{"compound": "a-InGaZnO₄ (low density, 4.75 g/cc)", "system": "Ga atom (bonded to 4 O at 1.81 to 1.90 Å), quenched structure 5, no defects", "method": "r2SCAN", "remark": "such values missed their lab check; a learned potential made the glass", "C_Q(⁷¹Ga) [MHz]": 18.8, "η_Q": 0.33}